Computed values

Within PBE, monoclinic GaInO₃ (100) [C2/m] (12.9 Å film) is found to have a VBM depth below vacuum of 6.67 eV.
A sheet of cadmium dichloride [R3̄m] (1 layer) was studied in HSE06, where its VBM depth below vacuum equals 8.88 eV.
Within PBE+D3(BJ), NaCl-type barium monosulfide (001) (12.9 Å film) is found to have a VBM depth below vacuum of 4.17 eV. As measured, BaS (cubic, Fm-3m) has an ionisation energy of 4.9 eV (298 K, photoelectric threshold).
Within revTPSS, monoclinic ClKO₃ (010) [P2₁/m] (11.2 Å film) is found to have a VBM depth below vacuum of 6.72 eV.
CdPbSSe (112̄0) [R3m] (8.2 Å film) was studied in PBEsol, where its VBM depth below vacuum equals 4.88 eV.
Within LDA, ordered Sn₀.₂₅Si₀.₂₅Ge₀.₅ (112̄0) [R3m] (8.4 Å film, hydrogen-capped) is found to have a VBM depth below vacuum of 4.70 eV.
indium monoantimonide-I (110) (4.6 Å film) was studied in r²SCAN, where its VBM depth below vacuum equals 5.01 eV. Experiment gives the (110) surface of InSb (F-43m) an ionisation energy of 4.77 eV (single crystal, (110) face, photoelectric threshold).
CuPt-type GaAs₀.₅Sb₀.₅ (112̄0) (4.2 Å film) was studied in optB88-vdW, where its VBM depth below vacuum equals 5.07 eV.
Within revPBE, a (11-20) film of ordered Mg₀.₂Zn₀.₈S (about 8 Å thick (on the ordered crystal's own axes)) is found to have a VBM depth below vacuum of 6.15 eV.
A (11-20) film of Cl₄PbSr (about 8 Å thick ({110} on the underlying cubic axes), with Hg for the outermost Pb) was studied in PBE, where its VBM depth below vacuum equals 6.42 eV.
Within LDA, the (010) surface of In3Ga2P4As [Imm2] (8.1 Å film) is found to have a VBM depth below vacuum of 5.08 eV.
Within PBE, the (10-10) surface of wurtzite CdTe [P63mc] (12.1 Å film) is found to have a VBM depth below vacuum of 5.31 eV. When CdTe (F-43m) is measured, the ionisation energy is 5.8 eV.
delafossite silver indium oxide (112̄0) (4.9 Å film) was studied in LAK, where its VBM depth below vacuum equals 5.24 eV.
A sheet of plumbous oxide was studied in r²SCAN, where its VBM depth below vacuum equals 5.00 eV.
A sheet of diantimony tritelluride [Pnma] (1 layer) was studied in PBE+D3(BJ), where its VBM depth below vacuum equals 4.79 eV.
A sheet of Al2SeS [R3m] (2 layers) was studied in PBE+D3(BJ) (remark: doubtful), where its VBM depth below vacuum equals 5.73 eV.
Within PBEsol, the (11-20) surface of MgSiO3 [R3c] (7.3 Å film) is found to have a VBM depth below vacuum of 6.90 eV.
Al₃As₂P (010) [Imm2] (6.0 Å film) was studied in HSE06@PBE, where its VBM depth below vacuum equals 5.98 eV.
Within LDA, w-aluminium nitride (101̄0) (10.8 Å film) is found to have a VBM depth below vacuum of 5.90 eV. Measurements on AlN (P63mc) find an ionisation energy of 9.5 eV (air-exposed epitaxial film, unchanged after sputter and anneal, synchrotron ARUPS).
Within HSE06@PBE, a sheet of CdGeI₄ [Pm] (3 layers) is found to have a VBM depth below vacuum of 6.24 eV.
AlAs₃GaIn (112̄0) [P3m1] (4.2 Å film) was studied in HSE06@PBE, where its VBM depth below vacuum equals 5.73 eV.
Within PBE, the (11-20) surface of In2NP [P3m1] (5.8 Å film) is found to have a VBM depth below vacuum of 5.18 eV.
antifluorite dirubidium selenide (110) [Fm3̄m] (5.7 Å film) was studied in PBE, where its VBM depth below vacuum equals 3.16 eV.
Within PBE+D3, a sheet of GaInSSe [P3m1] (4 layers) (remark: doubtful) is found to have a VBM depth below vacuum of 6.06 eV.